Calculated properties

## amorphous phase of InGaZnO4 (270 K/ps quench), O atom (bonded to 1 In, 1 Ga and 1 Zn; to 2 In, 1 Ga and 1 Zn without the defect; 1.55 Å from the defect) at interstitial H (charge -1; as a hydroxyl; nearest metals Zn at 2.6 Å, In at 2.7 Å, In at 2.7 Å, In at 2.7 Å and In at 2.9 Å)
DFT-r2SCAN results
remark: not checked against measurements; a learned potential made the glass; it may ionize in a larger cell; metals trap two of the electrons, and in HSE06 such forms are almost never as stable as charge +1; without the cell's charged background, about 0.2 eV higher per unit of positive charge; with the core hole its sign may differ
O 1s XPS binding energy shift (initial-state approximation) referenced to the mean of all O sites in the defect-free film: -0.54 eV
initial-state oxygen 1s core-electron binding energy minus that of the same atom without the defect: -0.43 eV